Computed values

compound  symmetry  case  method  result  measured
triclinic MnAg₄O₃S  P1, no. 1  -  r²SCAN+rVV10  largest site-resolved magnetic moment 4.22 μB; volume magnetization μ_0M 0.00 T; unsigned degree of spin polarisation at E_F 3 %; ferromagnetic stabilization energy relative to the lowest competing magnetic order -28 meV per magnetic atom  -
SnSiO4  Cmcm  -  r²SCAN+rVV10  density 5.03 g cm⁻³; decomposition energy (negative if stable) 114 meV/atom; cohesion energy 5.67 eV atom⁻¹  -
triclinic AlHfC  P1, no. 1  -  DFT-r2SCAN  net spin moment 0.0 μ_B/atom  -
hexagonal Mo₃VMgN₆  P6₃22, no. 182  -  DFT-r2SCAN  mean atomic volume 10 Å3/atom  -
cubic Al₆MgP₄Te₄  F-43m, no. 216  -  r²SCANh  net spin moment 0.0 μ_B/atom  -
Al2RuVO6  R3  -  r²SCAN+U  density 5.27 g cm⁻³; decomposition energy (negative if stable) 138 meV/atom  -
orthorhombic MgV₂B₂O₆  Pnnm, no. 58  -  r²SCAN+U  G 74 GPa; elastic modulus (E) 189 GPa  -
tetragonal ReBa₂O₄  I4/mmm, no. 139  -  DFT-HSE06  net spin moment 0.0 μ_B/atom  -
tetragonal SnAlAu₂ThY  P-4m2, no. 115  -  DFT-r2SCAN  density 9.32 g cm⁻³; decomposition energy (negative if stable) 55 meV/atom; cohesion energy 4.75 eV atom⁻¹  -
rhombohedral Ni₅Co₃Sc₂  R-3m, no. 166  -  DFT-r2SCAN  mean atomic volume 13 Å3/atom  -
monoclinic BNO₄  P2₁, no. 4  (0 0 1) face  r²SCAN+rVV10  surface formation energy 0.2 J/m^2  -
monoclinic RuAlO₄  P2₁/c, no. 14  -  DFT-r2SCAN  incompressibility 235 GPa  -
La2Fe3Ga9  Cmcm  -  DFT-r2SCAN  formation enthalpy -0.3 eV atom⁻¹  -
monoclinic Mg₃Cu₂O₅  C2, no. 5  -  r²SCAN+U  formation enthalpy -2.1 eV atom⁻¹  -
triclinic Ru₅Ta₄  P-1, no. 2  no spin  DFT-r2SCAN  mean atomic volume 16 Å3/atom  -
monoclinic TiHfSbSe₆  P2₁/m, no. 11  -  r²SCAN+rVV10  mean atomic volume 26 Å3/atom  -
monoclinic Ba₄Lu₂O₁₀  C2/m, no. 12  -  DFT-r2SCAN  density 6.84 g cm⁻³; cohesion energy 5.41 eV atom⁻¹  -
rhombohedral Mo₂Zn₃N₄  R3m, no. 160  no spin  DFT-r2SCAN  formation enthalpy -0.4 eV atom⁻¹  -
monoclinic AuPtAgO₂  P2/m, no. 10  -  DFT-r2SCAN  density 11.00 g cm⁻³; decomposition energy (negative if stable) 201 meV/atom; cohesion energy 3.74 eV atom⁻¹; electronic DOS g(E_F) 0.10 per eV per atom  -
orthorhombic Be₉Ir₂W  Pmmn, no. 59  -  DFT-r2SCAN  incompressibility 187 GPa  -
tetragonal Ni₂O₅P  I4₁/amd, no. 141  -  r²SCAN+U  mean atomic volume 10 Å3/atom  -
tetragonal MgTe  P4/nmm, no. 129  -  r²SCAN+rVV10  density 4.01 g cm⁻³; decomposition energy (negative if stable) 96 meV/atom; cohesion energy 3.09 eV atom⁻¹  MgTe (phase not stated): cohesive energy 571 kJ/mol (heats of formation); MgTe (wurtzite, P63mc): density 3.85 g/cm³
CsCl-type InLa  -  -  DFT-r2SCAN  incompressibility 52 GPa  -
orthorhombic AlPt₅Li₂  Pbam, no. 55  -  DFT-r2SCAN  mean atomic volume 14 Å3/atom  -
orthorhombic SnPtY  Pnma, no. 62  -  DFT-r2SCAN  mean atomic volume 22 Å3/atom  -
monoclinic WTiLa₂S₆  P2₁, no. 4  -  r²SCAN+rVV10  formation enthalpy -1.9 eV atom⁻¹  -
monoclinic HfMg₂As  P2/m, no. 10  -  r²SCAN+rVV10  density 5.94 g cm⁻³; decomposition energy (negative if stable) 91 meV/atom; cohesion energy 3.85 eV atom⁻¹; electronic DOS g(E_F) 0.35 per eV per atom  -
Ru3Se5F2  P21  -  r²SCAN+rVV10  formation enthalpy -0.9 eV atom⁻¹  -
rhombohedral Al₂Mn₆Ti₃Si₂  R-3m, no. 166  -  DFT-PBEsol  mean atomic volume 12 Å3/atom  -
monoclinic TiRa₂O₄  P2₁/c, no. 14  -  DFT-HSE06  net spin moment 0.0 μ_B/atom  -
monoclinic Pb₅NiHo  Cm, no. 8  -  DFT-r2SCAN  density 11.09 g cm⁻³; decomposition energy (negative if stable) 36 meV/atom; electronic DOS g(E_F) 0.49 per eV per atom  -
monoclinic Cu₃O₄  P2₁/c, no. 14  -  the learned potential PET-MAD, at its own relaxed structure and not DFT's  volume after relaxation with a machine learning potential 10.11 Å3/atom; ML-potential energy of formation for structures optimised with the same potential -0.686 eV atom⁻¹; energy relative to competing phases from a machine-learning potential at its own optimized geometries -67 meV/atom  -